DFT results

PBEsol run on Se8 Si3 Sn1 [#5] finished: static εr = 10.1
LDA run on Nb3 S4 [#176], N replacing S (NS) (6-fold site), site fraction 1/16 finished: average DOS within approximately ±0.4 eV of the Fermi level = 0.427 states/eV per atom